BiMn2O5 [Pbam] | BLYP | c33 239 GPa | c44 68.0 GPa | c66 62.6 GPa